{"formula": "CeIrZn2", "sg": "Cmcm", "xc": "DFT-r2SCAN", "calculated band gap Eg [eV]": 0.00}